Computed values

Calculations on N on the P site complexed with O on the P site in zinc-blende indium(III) phosphide (defect charge of -1) with r²SCAN (remark: such values missed their lab check, which had only other elements; one k-point can split like atoms by about 0.3 eV) yield an initial-state P 2p core-level binding energy shift relative to the pristine crystal for an atom 5.6 Å from the defect center of -0.21 eV, an initial-state P 2p core-level binding energy shift relative to the pristine crystal for an atom 6.1 Å from the defect center of -0.24 eV and an initial-state P 2p core-level binding energy shift relative to the pristine crystal for an atom 6.4 Å from the defect center of -0.24 eV.